Computed values

Compound	Symmetry	Theory	Volume per atom [Å³/atom]
cubic Mo1 Ru1 Ti2	Fm3̄m, cubic	HSE	14.7